Calculated properties

[r²SCAN] HfZnPd6 (space group P4/mmm): E_f = -0.62 eV per atom
[GW (G0W0@PBE)] HfSnO4 (space group Pm) (remark: doubtful: the cells may differ in a second way, such as a distortion that only some of them made, so their differences needn't come from the stated change): theoretical band-gap energy = 3.37 eV